DFT results

| Compound | Symmetry | Theory | Remark | Result |
|---|---|---|---|---|
| B33 NiTi | Cmcm | r²SCAN+rVV10 | - | D(E) averaged from about 0.2 eV below to about 0.2 eV above E_F 0.480 states/eV per atom; mean carrier speed at the Fermi energy 2.754 10⁵ m/s |
| MnCo5 | P-62m | HSE06 hybrid DFT | doubtful: it relaxed to a cell whose proportions differ from the given one's by over 8% | softest optical mode frequency at q = 0 (negative if unstable) -479.3 1/cm |
| Sr4Ag2N | I4/mmm | r²SCAN+SOC | - | D(E) averaged from about 0.2 eV below to about 0.2 eV above E_F 0.475 states/eV per atom |
| BaAgGe3 | I4mm | optB88-vdW | - | E_f -0.37 eV per atom |